Formula  System  Functional  Remark  Stable charge with the Fermi level at the VBM of 4H-SiC [e]  Stable charge with the Fermi level at the CBM of 4H-SiC [e]
vacant Si site near the SiO2/4H-SiC interface, SiO2 on both polar faces  SiO2 on carbon-face (000-1) 4H-SiC, site in the SiC 3.8 Å away from interface 2, with 4 nearest-neighbour C  TASK  one site in one model; shallow levels aren't counted; the defect moves or rebonds away from this site  2  -3